Formula, Space group, Case, Functional, Remark, Result
CaPd3O4, Pm-3n, r2SCAN structure, LAK + Boltzmann transport with a constant relaxation time, "the same calculation in r2SCAN missed its lab check on Hall coefficients for a constant mean free path; it has a gap, or nearly one, in some functional, so may be no metal", ordinary weak-field Hall coefficient at 295 K (negative if electron-like) 39.6 ×10⁻¹⁰ m³/C
formation of [Ag(C3H4N2)(OH)] and 3 H2O from [Ag(H2O)4]⁺ and C3H3N2⁻ in aqueous solution, -, "ligand, in any protonation state: pyrazole", PBE0-D3(BJ)/SMD//B3LYP-D4 with 12 explicit outer waters, the same calculation in ωB97M-V/SMD missed its lab check; the method's mean absolute error on like measurements is 2.2 log units, log10 of the binding constant at 25 °C 8.7
"fluorinated monoclinic HfO2(-111), with 18.3 F per nm²", -, "reaction Hf* + 4 F* + 3 Hhfac(g) → Hf vacancy + HfF(hfac)3(g) + 3 HF(g) at a top Hf atom (originally bonded to already come out onto the surface, 6.3 Å from its site, and has 6 F), in a rebuilt form of the surface, 1.31 nm² cell", rev-vdW-DF2//r²SCAN+rVV10, "r2SCAN+rVV10 missed its lab check on which materials etch; the surface has many rebuilt forms, and lower ones may exist; the surface is metastable, as it has a lower form", overall reaction energy per atom removed 1.99 eV
near-interfacial (V_O + 2 H) defect in the a-Al2O3/bixbyite In2O3(001) heterostructure, -, "1.9 Å deep in a-Al2O3, measured from interface 1", DFT-r2SCAN, one site in one model; includes a wider rearrangement of the stack; a lower structure may be missing; the passivant doesn't stay bonded at the defect; not checked against measurements, binding energy (positive if bound) relative to 2 separate atoms of interstitial H 4.9 Å into the amorphous Al2O3 (Fermi level at the VBM of bixbyite In2O3) -0.46 eV; binding energy (positive if bound) relative to 2 separate atoms of interstitial H 4.9 Å into the amorphous Al2O3 (Fermi level at mid-gap of bixbyite In2O3) -0.46 eV; binding energy (positive if bound) relative to 2 separate atoms of interstitial H 4.9 Å into the amorphous Al2O3 (Fermi level at the CBM of bixbyite In2O3) -0.46 eV